DFT results

Formula  Symmetry  Case  Theory  Result
intermetallic RuPtBe2  Fm-3m  wavelength: 633, thickness: 10  PBEsol  average 700–1350 nm optical absorption per particle volume for a small spherical nanoparticle in water 3.6 μm² per μm³; mean interband contribution to Im ε between 800 and 2500 nm 20.2
BaNiSn3  I4mm  -  r2SCAN  average 700–1350 nm optical absorption per particle volume for a small spherical nanoparticle in water 5.0 μm² per μm³; average 400–700 nm optical absorption per particle volume for a small spherical nanoparticle in water 15.6 μm² per μm³
intermetallic Nb6PdAu  Pm-3  -  r2SCAN+rVV10  average 700–1350 nm optical absorption per particle volume for a small spherical nanoparticle in water 3.0 μm² per μm³; average 400–700 nm optical absorption per particle volume for a small spherical nanoparticle in water 10.0 μm² per μm³